With DLPNO-CCSD(T)/CBS//B3LYP-D4 plus ωB97M-V/SMD solvation, we obtain for Si-N bond breaking by H2O in the water-solvated SiF3-N(CH3)2 cluster model of SiCN (3 further explicit waters, in pure water, associative path) (remark: this method missed its lab check) a ΔG_RC relative to isolated reactants (T = 25 °C) of 24.0 kJ mol⁻¹, a Gibbs free energy change at 25 °C from the separated reactants to transition state 1 (Si-O bond-forming step) of 43.8 kJ mol⁻¹, a relative Gibbs energy of intermediate 1 (adduct, 25 °C, separated reactants = 0) of 32.0 kJ mol⁻¹, a second-intermediate free energy referenced to the free reactants (adduct, 25 °C) of 40.4 kJ mol⁻¹, a G(INT3, adduct) − G(separated reactants) at 25 °C of -56.2 kJ mol⁻¹ and a Gibbs free energy of TS4 relative to the separated reactants (Si-N cleavage, 2 H transfers) at 25 °C of -10.1 kJ mol⁻¹.
With ωB97M-V/SMD//B3LYP-D4, we obtain for hydrolytic cleavage of the silicon–oxygen bond of the SiO2 model compound Si(OSiH3)(OH)F-OSiH3 facilitated by aqueous NH3 (3 further explicit waters, etchant at 1 mol/L, associative path) (remark: this method missed its lab check) a ΔG_RC relative to isolated reactants (T = 25 °C) of 5.2 kJ mol⁻¹, a G_rel of the Si–O bond-forming, H-transfer transition state TS1 (25 °C, zero at separated reactants) of 42.9 kJ mol⁻¹, a G(adduct intermediate) − G(separated reactants) at 25 °C of 6.5 kJ mol⁻¹, a G_rel(TS2) at 25 °C (Si–O bond rupture, isolated reactants = 0) of 48.1 kJ mol⁻¹ and a product-complex free energy at 25 °C, referenced to the free reactants of 15.1 kJ mol⁻¹.
With r2SCAN-D4/SMD//B3LYP-D4, we obtain for the nucleophilic cleavage by F⁻ of the Si–N bond in the Si(NH2)3-NH2 cluster model of Si3N4 in aqueous media (2 further explicit waters, etchant at 1 mol/L, associative path) (remark: this method missed its lab check) a ΔG_RC relative to isolated reactants (T = 25 °C) of 23.6 kJ mol⁻¹, a Gibbs free energy change at 25 °C from the separated reactants to transition state 1 (Si-F bond-forming step) of 61.7 kJ mol⁻¹, a relative Gibbs energy of intermediate 1 (adduct, 25 °C, separated reactants = 0) of 37.5 kJ mol⁻¹, a Gibbs free energy change from the isolated reactants to the second transition state (hydrogen transfer) at 25 °C of 32.0 kJ mol⁻¹, a second-intermediate free energy referenced to the free reactants (adduct, 25 °C) of 28.3 kJ mol⁻¹ and a free energy of the third transition state (Si-N bond breaking) with respect to the isolated reactants at 25 °C of 55.0 kJ mol⁻¹.
Calculations on the H2F3⁻-induced splitting of the Si–N bond of the water-solvated silicon nitride cluster Si(OH)2F-NHSiH3 (3 further explicit waters, etchant at 1 mol/L, associative path) with ωB97M-V/SMD//B3LYP-D4 (remark: this method missed its lab check) yield a ΔG_RC relative to isolated reactants (T = 25 °C) of 3.2 kJ mol⁻¹, a G_rel of the Si–F bond-forming, H-transfer transition state TS1 (25 °C, zero at separated reactants) of 41.4 kJ mol⁻¹, a G(adduct intermediate) − G(separated reactants) at 25 °C of -14.3 kJ mol⁻¹, a G_rel(TS2) at 25 °C (Si–N bond rupture, isolated reactants = 0) of -10.1 kJ mol⁻¹ and a product-complex free energy at 25 °C, referenced to the free reactants of -41.5 kJ mol⁻¹.
Calculations on the aqueous cleavage of the Al-N bond of Al(OH)2(H2O)-NH2 (a cluster model of AlN) by HCl (3 further explicit waters, etchant at 1 mol/L, its parts already together, a path on which the metal first binds the new group) with LC-ωPBE-D3(BJ)/SMD//B3LYP-D4 (remark: this method missed its lab check; includes the metal's uptake of water; the metal may hold too few waters) yield a ΔG_RC relative to isolated reactants (T = 25 °C) of -20.4 kJ mol⁻¹, a G_rel of the Al–Cl bond-forming, H-transfer transition state TS1 (25 °C, zero at separated reactants) of 3.4 kJ mol⁻¹, a free energy at 25 °C of the intermediate with the bond unbroken and a new non-aqua ligand on the metal centre, relative to the isolated reactants of -12.9 kJ mol⁻¹, a G_rel(TS2) at 25 °C (Al–N bond rupture, isolated reactants = 0) of 22.6 kJ mol⁻¹ and a product-complex free energy at 25 °C, referenced to the free reactants of -30.7 kJ mol⁻¹.
Calculations on the aqueous cleavage of the Si-H bond of Si(OH)-H on an edge of a ten-atom cage cut from silicon and capped with H, as on a (100) face (a cluster model of silicon) by acid hydrolysis with H3O⁺ (3 further explicit waters, etchant at 1 mol/L, direct path with no adduct) with r2SCAN-D4/SMD//B3LYP-D4 (remark: this method missed its lab check; probably too high, as the hydronium must stay beside the bond) yield a ΔG_RC relative to isolated reactants (T = 25 °C) of 23.9 kJ mol⁻¹, an activation free energy ΔG‡ for Si–H scission with Si–O bond formation and H transfer at 25 °C (referenced to infinitely separated reactants) of 106.9 kJ mol⁻¹ and a product-complex free energy at 25 °C, referenced to the free reactants of -41.0 kJ mol⁻¹.
With r2SCAN-D4/SMD//B3LYP-D4, we obtain for hydrolytic cleavage of the silicon–oxygen bond of the SiO2 model compound Si(OSiH3)3-OSiH3 facilitated by aqueous NH3 (3 further explicit waters, etchant at 1 mol/L, associative path) (remark: this method missed its lab check) a ΔG_RC relative to isolated reactants (T = 25 °C) of 35.4 kJ mol⁻¹, a G_rel of the Si–O bond-forming, H-transfer transition state TS1 (25 °C, zero at separated reactants) of 67.5 kJ mol⁻¹, a G(adduct intermediate) − G(separated reactants) at 25 °C of 28.7 kJ mol⁻¹, a G_rel(TS2) at 25 °C (Si–O bond rupture, isolated reactants = 0) of 60.4 kJ mol⁻¹ and a product-complex free energy at 25 °C, referenced to the free reactants of 8.6 kJ mol⁻¹.
With PBE0-D3(BJ)/SMD//B3LYP-D4, we obtain for the breaking of the Ti-O bond in a cluster model of TiO2, Ti(OH)3-OTi(OH)3, on reaction with OH⁻ in the aqueous phase (6 further explicit waters, etchant at 1 mol/L, hydrolysis) (remark: this method missed its lab check; includes the metal's uptake of water; the metal may hold too few waters; forms with a further bridge, which can be much lower, were left out) a ΔG_RC relative to isolated reactants (T = 25 °C) of -54.0 kJ mol⁻¹, a Gibbs free energy of activation for Ti–O bond cleavage at 25 °C relative to the separated reactants of -9.9 kJ mol⁻¹ and a product-complex free energy at 25 °C, referenced to the free reactants of -27.3 kJ mol⁻¹.
Calculations on the reaction in which H2O2 in water oxidizes the silicon–germanium bond of the SiGe model cluster Si(GeH3)(OH)F-GeH3 (3 further explicit waters, etchant at 1 mol/L, multistep oxidation) with LC-ωPBE-D3(BJ)/SMD//B3LYP-D4 (remark: this method missed its lab check) yield a ΔG_RC relative to isolated reactants (T = 25 °C) of 22.0 kJ mol⁻¹, a G(adduct intermediate) − G(separated reactants) at 25 °C of 58.4 kJ mol⁻¹, a Gibbs free energy of TS2 (Ge–O bond formation, Si–Ge and O–O bond cleavage, H transfer) relative to the separated reactants at 25 °C of 104.2 kJ mol⁻¹ and a product-complex free energy at 25 °C, referenced to the free reactants of -448.5 kJ mol⁻¹.
With r2SCAN-D4/SMD//B3LYP-D4, we obtain for the breaking of the In-O bond in a cluster model of In2O3, In(OH)2(H2O)-OIn(OH)2(H2O), on reaction with OH⁻ in the aqueous phase (3 further explicit waters, etchant at 1 mol/L, hydrolysis) (remark: this method missed its lab check; includes the metal's uptake of water; the metal may hold too few waters; forms with a further bridge, which can be much lower, were left out) a ΔG_RC relative to isolated reactants (T = 25 °C) of -75.5 kJ mol⁻¹ and a product-complex free energy at 25 °C, referenced to the free reactants of -55.3 kJ mol⁻¹.
Calculations on the aqueous cleavage of the Si-H bond of SiH3-H by OH⁻ with N(CH3)4⁺ (3 further explicit waters, etchant at 1 mol/L, its parts already together, associative path) with LC-ωPBE-D3(BJ)/SMD//B3LYP-D4 (remark: this method missed its lab check) yield a ΔG_RC relative to isolated reactants (T = 25 °C) of 20.6 kJ mol⁻¹, a Gibbs free energy change at 25 °C from the separated reactants to transition state 1 (Si-O bond-forming step) of 49.5 kJ mol⁻¹, a relative Gibbs energy of intermediate 1 (adduct, 25 °C, separated reactants = 0) of 39.1 kJ mol⁻¹, a free energy of intermediate 2, with the bond cleaved and a new group on the centre, relative to the isolated reactants at 25 °C of 40.1 kJ mol⁻¹ and a product-complex free energy at 25 °C, referenced to the free reactants of -56.5 kJ mol⁻¹.
Calculations on SiF3-SiH3 + H2O2 + F⁻ in water, oxidation at the Si-Si bond (cluster model of silicon) (3 further explicit waters, etchant at 1 mol/L, its parts already together, multistep oxidation) with LC-ωPBE-D3(BJ)/SMD//B3LYP-D4 (remark: this method missed its lab check) yield a ΔG_RC relative to isolated reactants (T = 25 °C) of 25.0 kJ mol⁻¹, a relative Gibbs energy of intermediate 1 (adduct, 25 °C, separated reactants = 0) of -27.1 kJ mol⁻¹, a second-intermediate free energy referenced to the free reactants (adduct, 25 °C) of 23.4 kJ mol⁻¹, a G_rel(TS3) referenced to separated reactants, Si-O bond making, Si-Si and O-O bond breaking plus H transfer, 25 °C of 53.0 kJ mol⁻¹ and a product-complex free energy at 25 °C, referenced to the free reactants of -562.9 kJ mol⁻¹.
Calculations on Si-N bond breaking by 2 HF (aqueous, Si3N4 cluster model Si(NH2)(OH)2-N(SiH3)2) (3 further explicit waters, etchant at 1 mol/L, its parts already together, associative path) with ωB97M-V/SMD//B3LYP-D4 (remark: this method missed its lab check) yield a ΔG_RC relative to isolated reactants (T = 25 °C) of -8.1 kJ mol⁻¹, a Gibbs free energy change at 25 °C from the separated reactants to transition state 1 (Si-F bond-forming step) of 9.8 kJ mol⁻¹, a relative Gibbs energy of intermediate 1 (adduct, 25 °C, separated reactants = 0) of -26.4 kJ mol⁻¹, a ΔG(TS2, Si–F formation + H transfer) vs. separated reactants at 25 °C of 4.5 kJ mol⁻¹, a second-intermediate free energy referenced to the free reactants (adduct, 25 °C) of -12.8 kJ mol⁻¹ and a G_rel of the 3rd TS (2 H transfers, T = 25 °C, separated reactants as reference) of -9.2 kJ mol⁻¹.
Calculations on the aqueous cleavage of the Si-O bond of Si(OH)3-OGe(OH)3 (a cluster model of SiGe's oxide) by HO2⁻ (keeping its O-O bond) (3 further explicit waters, etchant at 1 mol/L, associative path) with LC-ωPBE-D3(BJ)/SMD//B3LYP-D4 (remark: this method missed its lab check) yield a ΔG_RC relative to isolated reactants (T = 25 °C) of -14.8 kJ mol⁻¹, a Gibbs free energy change at 25 °C from the separated reactants to transition state 1 (Si-O bond-forming step) of 23.1 kJ mol⁻¹, a G(adduct intermediate) − G(separated reactants) at 25 °C of 5.2 kJ mol⁻¹, a G_rel(TS2) at 25 °C (Si–O bond rupture, isolated reactants = 0) of 42.7 kJ mol⁻¹ and a product-complex free energy at 25 °C, referenced to the free reactants of 0.5 kJ mol⁻¹.
Calculations on the aqueous oxidation of the Si-C bond of Si(OH)2F-CH2SiH3 (a cluster model of SiC or SiCO) by HO2⁻ (3 further explicit waters, etchant at 1 mol/L, multistep oxidation) with r2SCAN-D4/SMD//B3LYP-D4 (remark: this method missed its lab check) yield a ΔG_RC relative to isolated reactants (T = 25 °C) of -22.7 kJ mol⁻¹, a Gibbs free energy change at 25 °C from the separated reactants to transition state 1 (Si-O bond-forming step) of 9.5 kJ mol⁻¹, a G(adduct intermediate) − G(separated reactants) at 25 °C of -10.2 kJ mol⁻¹, a G(TS2) − G(separated reactants), C–O forming, Si–C breaking, O–O breaking, H transfer, 25 °C of 46.6 kJ mol⁻¹ and a product-complex free energy at 25 °C, referenced to the free reactants of -323.4 kJ mol⁻¹.
Calculations on Ge-Si bond breaking by H2O in the water-solvated Ge(SiH3)(OH)2-SiH3 cluster model of SiGe (1 further explicit water, in pure water, direct path with no adduct) with ωB97M-V/C-PCM//B3LYP-D4 (remark: this method missed its lab check) yield a ΔG_RC relative to isolated reactants (T = 25 °C) of 11.8 kJ mol⁻¹, a Gibbs free energy of the transition state (Ge–O formation, Ge–Si cleavage and H transfer) relative to the separated reactants at 25 °C of 167.6 kJ mol⁻¹ and a product-complex free energy at 25 °C, referenced to the free reactants of -7.0 kJ mol⁻¹.